DFT results

Formula, Case, Theory, Remark, Average length of the stretching bonds [Å]
Q³ α-cristobalite SiO2(101) surface (4.9 SiOH nm⁻²), "band of the antisymmetric Zr-Cl stretch of Cl bonded to Zr (one mode per cell) at the reacting site after the step Hf-O-H* + ZrCl4 → Hf-O-ZrCl3* + HCl (earlier: HfCl4 binds at O-H and loses Cl as HCl, then H2O replaces the grafted group's Cl with OH, releasing HCl (three times)), 1.6 nm² cell", DFT-PBEsol, the product may have lower forms, 2.340
adsorbate-free Si(001)-(2x1), "band of the Si-H stretch of SiH bonded to Ge and two Si (one mode per cell) at the reacting site after the step SiH3CH3(g) → SiH2CH3* + H* (at the two atoms of one dimer (bare Si and bare Ge)), 2.4 nm² cell", DFT-PBEsol, the product may have lower forms, 1.508
β-Si3N4(0001) with 6.0 NH2 and 6.0 NH per nm², "band of the antisymmetric N-H stretch of weakly hydrogen-bonded NH2 bonded to Si (one mode per cell) at the reacting site after the step N-H* + SiMe3Cl → N-SiMe2Cl* + CH4, 1.5 nm² cell", rev-vdW-DF2, the product may have lower forms, 1.022